First-principles data

We ran DFT (r2SCAN) on a Ga atom (bonded to 5 O; 2.84 Å from the defect) at interstitial H (charge -1; as a hydroxyl; nearest metals Ga at 2.5 Å, Ga at 2.8 Å, Ga at 2.8 Å, Ga at 2.8 Å and Zn at 3.2 Å) in amorphous gallium zinc oxide with an atomic Ga:Zn ratio of 5:1 (remark: not checked against measurements; a learned potential made the glass; metals trap two of the electrons; without the cell's charged background, about 0.2 eV higher per unit of positive charge; with the core hole its sign may differ) and found that its initial-state Ga 1s binding-energy shift (relative to its element's mean in the defect-free film) is -0.37 eV and its initial-state Ga 1s binding-energy shift (relative to the same atom without the defect) is -0.38 eV.

When a Ga atom (bonded to 5 O; 3.54 Å from the defect) at interstitial H (charge -1; as H on metal; nearest metals Zn at 1.7 Å, Ga at 1.7 Å, Ga at 2.8 Å, Ga at 3.0 Å and Ga at 3.4 Å) in amorphous gallium zinc oxide with an atomic Ga:Zn ratio of 2:1 is calculated with DFT (r2SCAN) (remark: not checked against measurements; a learned potential made the glass; usually not the lowest form at this charge; without the cell's charged background, about 0.2 eV higher per unit of positive charge; with the core hole its sign may differ), the initial-state Ga 1s binding-energy shift (relative to its element's mean in the defect-free film) is -0.23 eV and the initial-state Ga 1s binding-energy shift (relative to the same atom without the defect) is -0.06 eV.

When a Ga atom (with a share of the trapped electrons; neighbours O at 1.84, 1.97 and 2.02 Å; nearest metal Zn at 2.33 Å; 2.67 Å from the defect) at interstitial H (charge -1; as a hydroxyl; nearest metals Zn at 2.4 Å, Zn at 2.4 Å, Zn at 2.5 Å, Zn at 2.6 Å and Ga at 2.7 Å) in amorphous gallium zinc oxide with an atomic Ga:Zn ratio of 1:1 is calculated with DFT (r2SCAN) (remark: not checked against measurements; a learned potential made the glass; metals trap two of the electrons; includes a lasting rearrangement of the glass; without the cell's charged background, about 0.2 eV higher per unit of positive charge; with the core hole its sign may differ), the initial-state Ga 1s binding-energy shift (relative to its element's mean in the defect-free film) is -0.32 eV and the initial-state Ga 1s binding-energy shift (relative to the same atom without the defect) is -0.14 eV.

When a Ga atom (bonded to 4 O; 2.48 Å from the defect) at interstitial H (charge -1; as a hydroxyl; nearest metals Ga at 2.3 Å, Ga at 2.5 Å, Ga at 2.5 Å, Ga at 2.9 Å and In at 3.3 Å) in amorphous 1:4:1 indium-gallium-zinc oxide is calculated with DFT (r2SCAN) (remark: not checked against measurements; a learned potential made the glass; metals trap two of the electrons, and in HSE06 such forms are almost never as stable as charge +1; includes a lasting rearrangement of the glass; without the cell's charged background, about 0.2 eV higher per unit of positive charge; with the core hole its sign may differ), the initial-state Ga 1s binding-energy shift (relative to its element's mean in the defect-free film) is 0.45 eV and the initial-state Ga 1s binding-energy shift (relative to the same atom without the defect) is 0.12 eV.

We ran DFT (r2SCAN) on a Ga atom (bonded to 5 O; to 4 O without the defect; 3.45 Å from the defect) at an O vacancy holding two H (charge +2; as one H on metal and a hydroxyl; the missing O was bonded to 2 In and 1 Ga; nearest metals Ga at 1.9 Å, In at 2.3 Å, In at 2.4 Å, In at 3.4 Å and Ga at 3.5 Å) in amorphous indium gallium oxide with an atomic In:Ga ratio of 1:2 (remark: not checked against measurements; a learned potential made the glass; includes a lasting rearrangement of the glass; without the cell's charged background, about 0.2 eV higher per unit of positive charge; with the core hole its sign may differ) and found that its initial-state Ga 1s binding-energy shift (relative to its element's mean in the defect-free film) is -0.15 eV and its initial-state Ga 1s binding-energy shift (relative to the same atom without the defect) is -0.19 eV.

When a Ga atom (bonded to 4 O; 3.73 Å from the defect) at an O vacancy with one H 4.1 Å away (charge +1; as H on metal; the missing O was bonded to 3 Ga; the metals nearest to the vacant site are Ga at 2.2 Å, Ga at 2.6 Å, Ga at 2.9 Å, Ga at 3.1 Å and Ga at 3.1 Å) in amorphous indium gallium oxide with an atomic In:Ga ratio of 1:5 is calculated with DFT (r2SCAN) (remark: not checked against measurements; a learned potential made the glass; without the cell's charged background, about 0.2 eV higher per unit of positive charge; with the core hole its sign may differ), the initial-state Ga 1s binding-energy shift (relative to its element's mean in the defect-free film) is -0.06 eV and the initial-state Ga 1s binding-energy shift (relative to the same atom without the defect) is 0.06 eV.

When a Ga atom (bonded to 4 O; 3.56 Å from the defect) at an O vacancy holding one H (charge +1; as H on metal; the missing O was bonded to 3 Ga; nearest metals Ga at 1.8 Å, Ga at 2.1 Å, Ga at 2.4 Å, Ga at 3.2 Å and Ga at 3.5 Å) in amorphous Ga2O3 is calculated with DFT (r2SCAN) (remark: not checked against measurements; a learned potential made the glass; without the cell's charged background, about 0.2 eV higher per unit of positive charge; with the core hole its sign may differ), the initial-state Ga 1s binding-energy shift (relative to its element's mean in the defect-free film) is 0.28 eV and the initial-state Ga 1s binding-energy shift (relative to the same atom without the defect) is 0.12 eV.

We ran DFT (r2SCAN) on a Ga atom (bonded to 4 O; 3.47 Å from the defect) at an O vacancy (charge 0; the missing O was bonded to 1 In, 1 Ga and 1 Zn; nearest metals Ga at 1.6 Å, Zn at 1.6 Å, In at 1.9 Å, Ga at 3.5 Å and Ga at 3.6 Å) in a-InGaZnO4 (cooling rate 3 K/ps) (remark: not checked against measurements; a learned potential made the glass; with the core hole its sign may differ) and found that its initial-state Ga 1s binding-energy shift (relative to its element's mean in the defect-free film) is -0.12 eV and its initial-state Ga 1s binding-energy shift (relative to the same atom without the defect) is -0.09 eV.